* Ca3Hg (space group Cmcm): PBEsol computed band gap 0.00 eV
* CdMgO4Pb2 (space group Pmm2), lattice fixed to that of MgCdSn2O4: sX-LDA computed band gap 1.30 eV
* CuPd2Zr (space group I4/mmm), -3% (110) biaxial strain: MS1 computed band gap 0.00 eV
* Br6SbTl3 (space group Fm-3m): LDA (VWN) computed band gap 0.79 eV
* La3NbO7 (space group Cmcm): MN15 computed band gap 6.30 eV; vs expt.: La3NbO7 (phase not stated): band gap = 3.9 eV (powder)
* I6Na2Pd (space group R-3): rev-vdW-DF2 computed band gap 0.44 eV
* GeTa (space group Cmmm): HSE06 computed band gap 0.00 eV
* Nb4Ti (space group C2/m), +1.6% [100] uniaxial strain: TASK computed band gap 0.00 eV